PBEsol gives Ru2Cu (I4/mmm) a phonon-limited in-plane resistivity ρ_ab at 300 K of 5.735 micro-ohm cm, a phonon resistivity ρ_ph parallel to c at T = 300 K of 10.57 micro-ohm cm and a conduction-electron mean free path at 300 K of 11.00 nm.